Calculated properties

Task: estimate the r²SCAN result for TiHf2VO8 [No. 21] ((100) biaxial strain, ε = -2%).
Answer: spin polarisation near the Fermi level 98.33 %, largest spin moment on one atom 0.870 μB and mean in-plane stress, positive in tension -3.567 GPa